crystal & system & theory & remark & binding energy E$_{b}$ of the carbon 1s level with respect to the vacuum level of the surface without adsorbates (calibrated to one measured line) [eV] \\
\hline
hydroxylated α-Al$_{2}$O$_{3}$(0001) termination with 15.3 μ-OH/nm² & C atom (in C10H14IrO4; bonded to H and 2 C; C-C 1.40 to 1.42 Å) of the adsorbed product of the step O-H* + Ir(acac)3 → O-Ir(acac)2* + Hacac, adsorbed at a surface density of 0.73 × 10¹⁴ per cm² & PBEsol ΔSCF on r2SCAN+rVV10 geometries & its lab check passed, but had no case like this; the product may have lower forms & 287.66 \\
wurtzite ZnO(10$\bar{1}$0) bearing 11.9 F per nm² after fluorination & C atom (bonded to 3 F and C; one of 2 alike) of intact adsorbed hexafluoroacetylacetone (enol), adsorbed at a surface density of 0.75 × 10¹⁴ per cm² & r2SCAN ΔSCF on r2SCAN+rVV10 geometries & its lab check passed, but had no case like this; the surface is metastable, as it has a lower form; at best metastable, as a reacted form is lower; a bond of the surface opens & 298.99 \\